Formula & Symmetry & Case & Theory & Remark & Result & experiment \\
\hline
rhombohedral Y$_{3}$ScO$_{6}$ & R-3 & antisite yttrium on the scandium sublattice (YSc), site 3b at 0 0 0.5 & DD-RSH-CAM & - & (0/-) defect level above the top of the valence band 6.86 eV; (0/-) defect level below the bottom of the conduction band 0.68 eV; (-/2-) defect level above the top of the valence band 7.07 eV; (-/2-) defect level below the bottom of the conduction band 0.48 eV & - \\
cubic MgTe & F-43m & missing tellurium atom (VTe) & DD-RSH-CAM & - & (2+/0) defect level above the top of the valence band 2.19 eV; (2+/0) defect level below the bottom of the conduction band 1.85 eV; (0/-) defect level above the top of the valence band 3.36 eV; (0/-) defect level below the bottom of the conduction band 0.68 eV; (-/2-) defect level above the top of the valence band 3.75 eV; (-/2-) defect level below the bottom of the conduction band 0.28 eV & - \\
rhombohedral Sr$_{3}$Sc$_{4}$O$_{9}$ & R3 & missing oxygen atom (VO), site 9b at 0.01 0.57 0.03 & DD-RSH-CAM & The perfect crystal gains by a distortion that a defect or a carrier set off in another calculation, so it is probably unstable at 0 K, and these numbers are for the undistorted form & (2+/+) defect level above the top of the valence band 4.51 eV; (2+/+) defect level below the bottom of the conduction band 1.75 eV; (+/0) defect level above the top of the valence band 4.98 eV; (+/0) defect level below the bottom of the conduction band 1.29 eV; (0/-) defect level above the top of the valence band 5.58 eV; (0/-) defect level below the bottom of the conduction band 0.68 eV & - \\
alpha-quartz SiO$_{2}$ & P3$_{2}$21 & carbon-fluorine pair ($\mathrm{C_{O}}$–$\mathrm{F_{i}}$) & r2SCAN & C_O–F_i(-3) can rearrange into a lower defect; C_O–F_i(-3) may not be converged; C_O–F_i can rearrange into a lower defect & (-/3-) defect level above the top of the valence band 5.37 eV & - \\
rhombohedral CaCN$_{2}$ & R-3m & interstitial nitrogen ($\mathrm{N_{i}}$) & HSE06 & - & (2-/3-) defect level above the top of the valence band 4.06 eV; (2-/3-) defect level below the bottom of the conduction band 0.76 eV & - \\
alpha-Al$_{2}$O$_{3}$ & R-3c & carbon-carbon pair (CO–CO) & HSE06 & C_O–C_O(+8) may not be converged; C_O–C_O(+6) may not be converged; the host may rearrange around C_O–C_O(+8); a level of C_O–C_O may be missing & (8+/6+) defect level above the top of the valence band 0.30 eV; (8+/6+) defect level below the bottom of the conduction band 7.80 eV & - \\
Y2ZnS4 & Pnma & Mg on Y's site, site 4a at 0 0 0 & r²SCAN with HSE06 band edges & - & (3+/0) defect level above the top of the valence band 0.33 eV; (3+/0) defect level below the bottom of the conduction band 3.06 eV; (0/-) defect level above the top of the valence band 0.47 eV; (0/-) defect level below the bottom of the conduction band 2.91 eV & - \\
tetragonal Cd$_{3}$BeS$_{4}$ & I-42m & interstitial sulfur ($\mathrm{S_{i}}$) & r²SCAN with HSE06 band edges & - & (2+/+) defect level above the top of the valence band 0.13 eV; (2+/+) defect level below the bottom of the conduction band 2.58 eV; (+/0) defect level above the top of the valence band 0.65 eV; (+/0) defect level below the bottom of the conduction band 2.06 eV & - \\
wurtzite AlAs & - & selenium at the arsenic position (SeAs) & HSE06 & further charges may be stable & (+/-) defect level above the top of the valence band 2.29 eV; (+/-) defect level below the bottom of the conduction band 0.10 eV & - \\
rutile SnO$_{2}$ & P4$_{2}$/mnm & indium-vacancy pair (InSn–VO) & HSE06 & at or just beyond a band edge in HSE06 & (+/-) defect level above the top of the valence band 2.84 eV; (+/-) defect level below the bottom of the conduction band 0.00 eV & - \\
monoclinic Ga$_{2}$O$_{3}$ & - & germanium-oxygen pair ($\mathrm{Ge_{Ga}}$–$\mathrm{O_{i}}$) & PBE0 & - & (2+/+) defect level above the top of the valence band 1.24 eV; (+/-) defect level above the top of the valence band 3.08 eV & - \\
monoclinic Hf$_{3}$SnO$_{8}$ & P2 & aluminum at the tin position (AlSn) & HSE06 & - & (0/-) defect level above the top of the valence band 1.10 eV; (0/-) defect level below the bottom of the conduction band 4.41 eV & - \\
4H-Ge & - & indium substitutional (InGe), site 4f at 1/3 2/3 0.16 & HSE06 & - & (0/-) defect level above the top of the valence band 0.02 eV; (0/-) defect level below the bottom of the conduction band 0.55 eV & Ge (diamond, Fd-3m): defect level above the valence band = 0.0112 eV (for In, acceptor) \\
monoclinic BaTe$_{2}$F$_{10}$ & C2/c & lanthanum at the barium position (LaBa) & DD-RSH-CAM & - & (+/-) defect level above the top of the valence band 5.98 eV; (+/-) defect level below the bottom of the conduction band 3.09 eV & - \\
cubic Sr$_{2}$NF & Fd-3m & interstitial fluorine ($\mathrm{F_{i}}$) & r²SCAN with HSE06 band edges & further charges may be stable & (0/-) defect level above the top of the valence band 0.68 eV; (0/-) defect level below the bottom of the conduction band 1.77 eV & - \\
cubic InAl$_{3}$Sb$_{4}$ & P-43m & antisite antimony on the aluminum sublattice (SbAl) & r²SCAN+rVV10 with HSE06 band edges & - & (2+/+) defect level above the top of the valence band 0.40 eV; (2+/+) defect level below the bottom of the conduction band 1.10 eV; (+/0) defect level above the top of the valence band 0.81 eV; (+/0) defect level below the bottom of the conduction band 0.70 eV & - \\
orthorhombic Ag$_{2}$HgSiS$_{4}$ & Pmn2$_{1}$ & missing silicon atom (VSi) & r²SCAN with HSE06 band edges & further charges may be stable & (2+/0) defect level above the top of the valence band 0.72 eV; (2+/0) defect level below the bottom of the conduction band 0.93 eV; (0/2-) defect level above the top of the valence band 1.12 eV; (0/2-) defect level below the bottom of the conduction band 0.53 eV; (2-/3-) defect level above the top of the valence band 1.29 eV; (2-/3-) defect level below the bottom of the conduction band 0.36 eV & - \\
α-quartz GeO2 & P3121 & vacancy of Ge next to interstitial H & r2SCAN & v_Ge–H_i(-3) may not be converged; v_Ge–H_i can rearrange into a lower defect & (-/3-) defect level above the top of the valence band 3.15 eV & - \\
rhombohedral Bi$_{6}$SeO$_{12}$ & R-3 & nitrogen at the oxygen position (NO), site 18f at 0.04 0.16 0.89 & HSE06 & - & (3+/2+) defect level above the top of the valence band 0.59 eV; (3+/2+) defect level below the bottom of the conduction band 2.44 eV; (0/-) defect level above the top of the valence band 1.84 eV; (0/-) defect level below the bottom of the conduction band 1.18 eV & - \\
tetragonal MgGa$_{2}$O$_{4}$ & P4$_{1}$22 & hydrogen interstitial ($\mathrm{H_{i}}$) & r²SCAN with HSE06 band edges & - & (+/-) defect level above the top of the valence band 4.27 eV; (+/-) defect level below the bottom of the conduction band 0.49 eV & - \\
orthorhombic Ca$_{2}$AgBiS$_{4}$ & Fmm2 & lanthanum at the calcium position (LaCa) & r²SCAN with HSE06 band edges & - & (+/0) defect level above the top of the valence band 1.31 eV; (+/0) defect level below the bottom of the conduction band 0.00 eV & - \\
HfZrO4 & Pc & F on O's site next to Ga on Hf's site, an ordered alloy & r2SCAN & - & (+/0) defect level above the top of the valence band 0.03 eV & - \\
tetragonal AgCuZnSnTe$_{4}$ & I-4 & hydrogen interstitial ($\mathrm{H_{i}}$) & HSE06 & - & (+/0) defect level above the top of the valence band 0.44 eV; (+/0) defect level below the bottom of the conduction band 0.00 eV & - \\
Ca3Al2Si3O12 & Ia-3d & Mg on Al's site & HSE06 & further charges may be stable & (+/0) defect level above the top of the valence band 0.58 eV; (+/0) defect level below the bottom of the conduction band 6.49 eV; (0/-) defect level above the top of the valence band 0.70 eV; (0/-) defect level below the bottom of the conduction band 6.36 eV & - \\